Calculated properties

compound; symmetry; system; functional; remark; result
Ti2TaMoSi4; Pmm2; -1.5% biaxial strain in the (001) plane; GGA-PBEsol; -; "D(E) averaged from about 0.2 eV below to about 0.2 eV above E_F 0.453 states/eV per atom; ΔE vs. the undeformed cell 5.748 meV/atom; mean biaxial stress (tension positive) -4.057 GPa"
rhombohedral ReCl₆; #148; at 4 GPa; r2SCAN+rVV10; -; net spin moment 0.14 μ_B/atom
cubic CdNi₃O₄; #221; -0.5% uniaxial strain along [111]; DFT-LDA; -; D(E) averaged from about 0.2 eV below to about 0.2 eV above E_F 0.834 states/eV per atom
orthorhombic MnFePtNi; #47; -; GGA-PBE; not the ground state; "D(E) averaged from about 0.2 eV below to about 0.2 eV above E_F 1.078 states/eV per atom; mean Fermi velocity ⟨v_F⟩ 3.023 10⁵ m/s; spin polarisation near the Fermi level 28.98 %; maximum spin magnetic moment on a single atom 2.584 μ_B"